Simulation summary

amorphous 5:1:3 indium-gallium-zinc oxide, In atom (bonded to 5 O; to 6 O without the defect; 2.48 Å from the defect) at an O vacancy holding two H (charge 0; as two H on metals; the missing O was bonded to 3 In and 1 Zn; nearest metals In at 2.0 Å, In at 2.5 Å, Zn at 2.5 Å, In at 2.7 Å and In at 2.8 Å)
functional: HSE06 on r²SCAN geometries
remark: such values missed their lab check, which had only other elements; a learned potential made the glass; includes a lasting rearrangement of the glass
¹¹⁵In nuclear quadrupole coupling constant (C_Q): -114 MHz

Ne–Cl pair (neutral atoms, isolated), lowest electronic state found, the interaction energy over the bare nuclei's repulsion
functional: scalar-relativistic r²SCAN
remark: not checked against measurements
screening function of the repulsive pair potential at 2.6 Å: 3.31e-05
screening function of the repulsive pair potential at 2.8 Å: -2.15e-06

ion-pair production in the gas phase (e + Al(SiH3)2 → Al(SiH3)⁺ + SiH3⁻ + e)
functional: PBE0-D3(BJ)//ωB97X-D3(BJ)
remark: not checked against measurements
thermochemical threshold at 0 K: 7.80 eV

amorphous In-Ga oxide (In:Ga = 1:2), In atom (bonded to 5 O; to 6 O without the defect; 3.98 Å from the defect) at an O vacancy holding one H (charge -1; as H on metal; the missing O was bonded to 1 In and 3 Ga; nearest metals In at 2.0 Å, Ga at 2.1 Å, Ga at 2.2 Å, Ga at 2.4 Å and Ga at 3.2 Å)
functional: LAK on r²SCAN geometries
remark: such values missed their lab check, which had only other elements; a learned potential made the glass; metals trap two of the electrons, and in HSE06 such forms are almost never as stable as charge +1
¹¹⁵In nuclear quadrupole coupling constant (C_Q): -258 MHz

bare RuAl(110), surface Ru atom (bonded to 6 Al and 4 Ru, and to 2 F of the adsorbate; 0.1 Å above the adsorbate-free surface's top heavy atom) beside reacted CF3 (split into CF (on Ru) and 2 × F (on Al and Ru)), coverage 1.00 per nm²
functional: r²SCAN ΔSCF on r²SCAN+rVV10 geometries
remark: its lab check passed, but had no case like this; other products may be lower
Ru 3d5/2 BE shift from the substrate signal: -0.11 eV
initial-state contribution to the Ru 3d5/2 core-level shift relative to the substrate peak: 0.15 eV
core-hole screening contribution to the Ru 3d5/2 BE shift relative to the substrate signal: -0.26 eV

Ge–Se pair (neutral atoms, isolated), lowest electronic state found, relative to the separate atoms
functional: scalar-relativistic Hartree-Fock
remark: not checked against measurements
interaction energy ΔE_int at 0.6 Å: 976.7 eV
interaction energy ΔE_int at 0.7 Å: 558.2 eV
interaction energy ΔE_int at 0.8 Å: 316.2 eV
interaction energy ΔE_int at 0.9 Å: 188.5 eV
interaction energy ΔE_int at 1 Å: 117.4 eV
interaction energy ΔE_int at 1.1 Å: 75.08 eV

the reaction EtCpH* → (EtCp)* + H* on Si-terminated IrSi(011) (axes b < a < c), EtCpH: 1-ethylcyclopentadiene
functional: harmonic transition-state theory on rev-vdW-DF2
remark: this method missed its lab check on barriers
log10 of the forward rate coefficient in s⁻¹ at 200 °C: 6.7
log10 of the forward rate coefficient in s⁻¹ at 300 °C: 7.9
log10 of the forward rate coefficient in s⁻¹ at 400 °C: 8.7
lg(k_rev/s⁻¹) at 300 °C, site-normalised, unit coverages: 8.9
log10 of the reactive sticking probability at 300 °C: 0.0

clean NiSi(010) slab (Miller indices referred to the Pnma cell with b shortest), surface Ni atom (bonded to 4 Si, and to P of the adsorbate; 0.2 Å above the adsorbate-free surface's top heavy atom) beside intact adsorbed PH3, coverage 0.89 per nm²
functional: r²SCAN ΔSCF on r²SCAN+rVV10 geometries
remark: its lab check passed, but had no case like this; the thin slab distorts; the surface is metastable, as it has a lower form; at best metastable, as a reacted form is lower
Ni 2p3/2 BE shift from the substrate signal: -0.39 eV
initial-state contribution to the Ni 2p3/2 core-level shift relative to the substrate peak: -0.40 eV
core-hole screening contribution to the Ni 2p3/2 BE shift relative to the substrate signal: 0.01 eV

reaction 7 NiSi2(s) + Ni(CO)4(g) → 8 NiSi(s) + 2 SiO2(s) + 4 SiC(s)
functional: RPBE//rev-vdW-DF2
remark: this method missed its lab check, putting depositions too far uphill
reaction energy (electronic): -11.51 eV
free energy of reaction, ΔGr, at 200 °C and a partial pressure of 1 bar for each gas: -9.56 eV
free energy of reaction, ΔGr, at 300 °C and a partial pressure of 1 bar for each gas: -9.16 eV
free energy of reaction, ΔGr, at 400 °C and a partial pressure of 1 bar for each gas: -8.76 eV

interstitial H in amorphous In2O3
functional: HISS
remark: a learned potential made the glass; not checked against measurements; some of its traps are shallow in r2SCAN, and may ionise in a larger cell
standard deviation over samples of the +1/-1 transition level, between each charge's most stable site: 0.19 eV

AlN (space group P6_3mc), I1 stacking fault on (0001), under 2% tensile biaxial strain in the plane, repeated every 52 Å
functional: HSE06 on r²SCAN geometries
remark: not checked against measurements
calculated narrowing of the energy gap Eg: 0.085 eV
valence-band offset relative to the perfect crystal (positive when the edge is higher): 0.023 eV
conduction band offset relative to the perfect crystal (positive upward): -0.063 eV
calculated bandgap of the fault-free crystal: 5.167 eV

gas-phase reaction CH3NC(CH3)NCO → CH3NCCH2 + NHCO
functional: optB88-vdW//PBE0-D3(BJ)
remark: not checked against measurements
reaction enthalpy ΔrH at T = 298 K: 113.9 kJ/mol

Cu_2 cluster on fluorinated α-Al2O3(0001) (15.3 bridging F/nm²), unreacted with the surface
functional: DFT (PBEsol)
remark: the same calculation in r2SCAN+rVV10 missed its lab check
energy of the heaped or upright form less the flat-lying form: -0.11 eV

otherwise Cl-covered Si(001)-2×1, reaction SiH4(g) → SiH3* + H* (dissociative adsorption) at the two atoms of one dimer (bare Si and bare Si), 2.36 nm² cell
functional: r²SCAN+rVV10
remark: not checked against measurements
pre-reaction adsorption energy, negative when bound: -0.55 eV
reaction energy with the separated reactants as the zero of energy, to the product: -2.41 eV

clean ruthenium (0001) surface, reaction HfCp(NMe2)3 → C11H22HfN3* + H* (by C-H scission; HfCp(NMe2)3 = (cyclopentadienyl)tris(dimethylamido)hafnium) at a full inhibitor layer of aniline (bound by aniline → C6H6N* + ½ H2; 1.9 per nm²), less one molecule per cell,, 1.57 nm² cell
functional: optB88-vdW//r²SCAN+rVV10
remark: not checked against measurements
TS energy relative to separated reactants: -1.28 eV
energy barrier with respect to the adsorbed state: 0.55 eV
shift of the transition-state energy by the inhibitor, inhibited less uninhibited surface, each at its best site: 0.89 eV
reaction energy before product desorption, relative to the separated reactants: -2.29 eV

ligand-transfer intermediate in the gas-phase reaction AlF3 + TiCl4 → AlClF2 + TiCl3F, singlet, with both the old and the new bonds
functional: ωB97X-D3(BJ)
aluminum–fluorine distance for the bond that the reaction cleaves: 1.75 Å
Al-F Mayer bond order (bond broken by the reaction): 0.69
titanium–chlorine distance for the bond that the reaction cleaves: 2.42 Å
Ti-Cl Mayer bond order (bond broken by the reaction): 0.65
Al-Cl bond distance (bond that forms during the reaction): 2.23 Å
Mayer bond order of the Al–Cl bond formed in the reaction: 0.69